{"formula": "wurtzite BP", "sg": "P63mc", "xc": "PBEsol", "energy relative to zinc blende [meV per atom]": 9.72}
{"formula": "Ag1 Ca1 Cl1 S1", "sg": "#160", "xc": "rVV10", "remark": "without LO-TO splitting", "ω_max(Γ) [cm-1]": 240}
{"formula": "Cs3 H4 K1 Pt2", "sg": "#115", "case": "in the unit cell of KRb3Pt2H4", "xc": "HSE06", "calculated direct gap E_g,dir [eV]": 2.697}
{"formula": "Al1 Br1 Cu1 Ga1 S3", "sg": "#8", "xc": "PBEsol", "atomic volume [Å³/atom]": 21.1}
{"formula": "Ca2 Mg1 Se3", "sg": "#164", "xc": "HSE06", "calculated E_g [eV]": 3.18}
{"formula": "In1 Sc8 Zn1 Zr2", "sg": "#139", "xc": "vdW-DF-cx", "remark": "doubtful: it includes the strain energy of another functional's geometry", "E_form [eV/atom]": -0.12}
{"formula": "nickel(II) orthosilicate", "sg": "#227", "case": "ε_biax = +3% in the (111) plane, all other strains zero", "xc": "HSE06", "calculated E_g [eV]": 4.44}
{"formula": "NiMn", "sg": "Pmmn", "xc": "PET-OMat-S (machine-learned potential)", "Γ-point frequency of the computational cell's topmost phonon branch [cm-1]": 295.7}
{"formula": "ordered In1.5Al0.5S3", "sg": "#8", "case": "at p = 2 GPa", "xc": "r2SCAN", "calculated E_g [eV]": 0.97}
{"formula": "La3 O10 Pd4 Y1", "sg": "#6", "xc": "PBEsol", "average ε_∞": 7.496, "directionally averaged long-wavelength refractive index": 2.738}
{"formula": "Cu2 Hf1 Zn1", "sg": "#123", "case": "in the unit cell of HfIr2Zn", "xc": "HSE06", "calculated E_g [eV]": 0.00}
{"formula": "potassium hexafluoroaurate", "sg": "#148", "xc": "vdW-DF-C09", "incompressibility [GPa]": 28}